Computed values

r2SCAN ΔSCF predicts that Zr on Hf's site next to a vacancy of O in monoclinic HfO2 [P21/c] (charge +2, on the O site with 3 Hf at 2.04 to 2.14 Å, atom: Hf with 6 O at 2.02 to 2.15 Å, 2.3 Å from the defect) (remark: such values missed their lab check, which had only other elements; the frozen core may make Hf's shifts 10 to 20% too large) has a Hf 4f binding energy shift with respect to the pristine bulk of 0.55 eV, a Hf 4f BE shift due to initial-state effects, relative to the perfect lattice of 0.52 eV and a final-state contribution to the Hf 4f core-level shift relative to the perfect crystal of 0.03 eV.